First-principles data

Within PET-MAD-S 1.6+D3(BJ) (machine-learned potential), neutral W_Li in LiNbWO6 in P-421m, No. 113 (36 atoms per supercell, pure elements as reference) is found to have a formation energy of 2.86 eV.